formula; symmetry; system; method; remark; surface energy [J/m2]
MgHg2S3; Imm2; (010) surface, 12.3 Å film; revTPSS; doubtful: it includes the strain energy of another functional's geometry; 0.2